GaGe2Sb (I-42d, no. 122)
functional: MS2
near-Fermi-level density of states (DOS, window half-width ≈ 0.2 eV): 0.016 states/eV per atom

MnAgO2 (C2/m, no. 12), -2% equibiaxial strain in (100)
functional: optB86b-vdW+SOC
remark: not the ground state
near-Fermi-level density of states (DOS, window half-width ≈ 0.2 eV): 0.099 states/eV per atom
maximum local spin moment: 3.581 μ_B
magnitude of the largest atomic orbital magnetic moment: 0.005 μ_B